Computed values

MEAM (force field) run on Mn2FeCo [I-4m2] finished: stiffness matrix element C44 = 74.86 GPa, isotropic Poisson ratio (VRH) = 0.357, polycrystalline longitudinal sound velocity = 5.486 km/s, polycrystalline transverse sound velocity = 2.584 km/s, Debye characteristic temperature from elastic data = 380.8 K
DFT-r2SCAN run on CaTi2O4 [Cmcm], Ba_Ca center, x_Ba = 25% finished: DOS near EF (about ±0.4 eV) = 0.415 states/eV per atom
HSEsol run on Mg2AgAlSe4 [I-42m], (100) surface, 11.9 Å film finished: electron affinity = 4.6 eV
LDA (VWN) run on Ba2PdO3(001) surface [Immm], slab thickness = 19.8 Å (remark: doubtful: it includes the strain energy of another functional's geometry) finished: surface energy σ = 0.6 J/m²